crystal	space group	system	method	remark	result
rhombohedral KTiPBr	R3m	-	PET-OMat-S (machine-learned potential)	-	Voigt–Reuss–Hill shear modulus 16.53 GPa; Hill-averaged Young's modulus 42.84 GPa; C11 55.44 GPa; C12 25.29 GPa; C13 22.20 GPa; C33 64.71 GPa
TiSi	-	(100)-oriented slab, about 11 Å thick	DFT (PBE)	doubtful	density of states within about 0.2 eV of the Fermi energy 0.635 states/eV per atom
orthorhombic Bi2O2BrCl	Imma	Pb_{Bi} defect (site 2 of 2), 1 in 8	DFT-LDA	doubtful: it includes the strain energy of another functional's geometry	ΔE_sub 1.11 eV
monoclinic In4TeSeS2	Cm	2D sheet, 2 layers	r2SCAN+rVV10	doubtful	electron affinity (EA) 4.65 eV
trigonal Ga2AlP3	P3m1	S_{P} defect (site 3 of 6), 5.56% S	DFT (PBEsol)	-	lattice parameter a 3.844 angstrom; c 18.96 angstrom; ⟨dNN⟩ (dopant site, 4-fold coordination) 2.423 angstrom; ΔV/V (per-atom volumes) 0.065 %
ThCr2Si2-type BaRh2As2(101) surface	-	3.8 Å film	DFT (r2SCAN)	-	density of states within about 0.2 eV of the Fermi energy 1.075 states/eV per atom
monoclinic Pt2SSe3	Pm	2D sheet, 2 layers	optB88-vdW	doubtful	IP 5.09 eV
GaAl2P3	P3m1	(11-20) surface, 3.9 Å film	revPBE	-	IP 5.70 eV
rhombohedral Hg4ZnSe5(11-20) surface	R3m	6.4 Å film	RPBE	doubtful: it includes the strain energy of another functional's geometry	specific surface energy 0.16 J/m²
monoclinic W2ReMoS7Se	Pm	-	optB88-vdW	doubtful: it includes the strain energy of another functional's geometry	ΔE_mix vs. Pm W2Mo2S7Se and Pm W2Re2S7Se -2.214 meV per atom
trigonal Cd2HgSeTe2(11-20) surface	P3m1	4.5 Å film	SCAN	-	electron affinity (EA) 3.77 eV
hexagonal TiCo6Si2Ge4	P-6m2	-	PET-OMat-S (machine-learned potential)	-	vt (polycrystal) 3.754 km/s; Debye characteristic temperature from elastic data 534.0 K